DFT results

Task: estimate the r2SCAN+rVV10//rev-vdW-DF2 result for CH3 adsorbed on Ir(100) (simulation cell of 1.19 nm² in the surface plane) (remark: at best metastable in rev-vdW-DF2; a forced packing, past saturation; lies above a mixture of thinner and denser layers in rev-vdW-DF2).
Answer: average E_ads at 12.6 adsorbates/nm², negative for exothermic adsorption -1.42 eV